DFT results

Calculations on CsAgCdH$_4$ [F$\bar{4}$3m, no. 216] with r²SCAN yield a ρ$_{calc}$ of 3.90 g/cc, an energy above the convex hull of competing phases of 98 meV per atom and a cohesive energy E$_c$ of 2.04 eV/atom. With PBE, we obtain for Ni3BeB2 [C2/m] a ρ$_{calc}$ of 6.69 g/cc, an energy above the convex hull of competing phases of 13 meV per atom, a cohesive energy E$_c$ of 5.39 eV/atom and a DOS at E$_F$ of 0.32 per eV per atom. With r²SCAN, we obtain for SrN [Immm, no. 71] a ρ$_{calc}$ of 4.67 g/cc, an energy above the convex hull of competing phases of 155 meV per atom and a cohesive energy E$_c$ of 3.82 eV/atom. With r2SCAN+U, we obtain for LiMn$_3$O$_4$ [Immm, no. 71] a ρ$_{calc}$ of 4.84 g/cc, an energy above the convex hull of competing phases of 19 meV per atom and a DOS at E$_F$ of 0.16 per eV per atom. Calculations on Ga2Ge2Mn4Y [I4/mmm] with r2SCAN+rVV10 yield a ρ$_{calc}$ of 6.85 g/cc, an energy above the convex hull of competing phases of 31 meV per atom, a cohesive energy E$_c$ of 4.02 eV/atom and a DOS at E$_F$ of 0.25 per eV per atom. Calculations on GePN$_3$ [P2$_1$, no. 4] with r²SCAN yield a ρ$_{calc}$ of 4.05 g/cc, an energy above the convex hull of competing phases of 24 meV per atom and a cohesive energy E$_c$ of 4.60 eV/atom. With r²SCAN, we obtain for Cs$_4$SnCl$_6$ [R$\bar{3}$c, no. 167] a ρ$_{calc}$ of 3.42 g/cc, an energy above the convex hull of competing phases of -2 meV per atom and a cohesive energy E$_c$ of 3.24 eV/atom. Calculations on AlBi3Lu2 [P6_3/mcm] with r²SCAN yield a ρ$_{calc}$ of 8.64 g/cc, a cohesive energy E$_c$ of 3.63 eV/atom and a DOS at E$_F$ of 0.151 per eV per atom.